DFT results

[r2SCAN+rVV10] m-HfO2 (-101) slab in vacuum (P21/c, 8 cation layers), after replacement of 3 O with 3 NH per 35 Å² on each of the two surfaces (remark: not checked against measurements): surface stress f along the 5.18 Å cell axis (f > 0 for tension) = 1.03 N/m, surface stress component perpendicular to the 5.18 Å axis (positive in tension) = 0.32 N/m, surface shear stress magnitude along the 5.18 Å cell vector = 0.00 N/m
[r2SCAN+rVV10] vacuum-separated ZrO2 (100) slab containing 8 cation planes and constructed from the nonpolar orthorhombic structure (space group Pbcn), indices in the a, b, c = 5.0, 5.6, 5.2 Å setting, adsorbate-free (remark: not checked against measurements; the Pbcn crystal isn't quite a minimum; it may have no barrier to the lower form; only metastable): surface stress f along the 5.18 Å cell axis (f > 0 for tension) = 2.89 N/m, surface stress component perpendicular to the 5.18 Å axis (positive in tension) = 11.92 N/m, surface shear stress magnitude along the 5.18 Å cell vector = 0.00 N/m